Calculated properties

- 4H-silicon carbide [P63mc], defect pair of a native C interstitial and Sc substituting for Si (C_i–Sc_Si), on the quasi-cubic site of Si, net spin 1 μB at charge 0 and 0 μB at charge -1, in a metastable form at charge -1: DD-r2SCAN + one-dimensional multiphonon theory with HSE06 coupling (remark: from an extrapolated curve; other routes probably dominate; such values missed their lab check badly, and real capture can be far faster) direct MPE hole capture cross section at 300 K (initial charge -1) 1.6e-21 cm²